According to PBEsol + dilute-defect thermodynamics, calcium monosilicide (Cmcm, #63) (0.2 atomic percent excess silicon) (remark: the same calculation in r2SCAN missed its lab check on diffusion in compounds; a lower path may exist) has a Q$_{eff}$ ∥ c (300 °C, Si antisite-vacancy pair, formation + migration) of 1.16 eV and an effective activation energy of Si interstitial diffusion along the c axis at 300 °C (formation + migration) of 1.58 eV.

At the DD-r2SCAN level, a pair made of an oxygen vacancy and sulfur incorporated on the oxygen sublattice in low quartz (silicon(IV) oxide) (spin-polarized, total moment 1 μB at charge state -1 and 0 μB at charge state -2, not the lowest-energy structure but a metastable one at charge state -1) (remark: the same atoms are lower as another defect; it has rearranged away from the named sites; such values missed their lab check) shows a Franck–Condon shift d$_{FC}$ in charge state -1, from the geometry of charge state -2 of 3.40 eV and a Franck–Condon shift d$_{FC}$ in charge state -2, from the geometry of charge state -1 of 2.30 eV.

According to TASK on r2SCAN geometries, R3m-phase InGaZnO$_4$ doped on the O site at H/(H + O) = 6.25 at.% (3.1×10²¹ H atoms/cm³) (crystal with Ga and Zn in separate layers, periodic array of neutral dopants, site beside 1 Ga and 3 Zn, at the undoped r2SCAN lattice, no spin-orbit coupling) (remark: the same calculation in HSE06 missed its lab check) has a calculated dopant-induced band-gap change ΔE$_g$ between host-derived band edges of 0.507 eV.

According to r2SCAN+rVV10, the initially bare amorphous HfO$_2$ surface at an adsorbed HBr coverage of 10.0 nm⁻² (1.20 nm² surface cell) (remark: a rebuilt layer, which a real surface needn't reach; from a provisional projection; one patch of a glass that a learned potential made) has a H-O ICOHP (avg.), added H attached to 1 O of -8.51 eV and a mean hydrogen–oxygen bond order (ICOBI) for added hydrogen bound to 1 O of 0.69.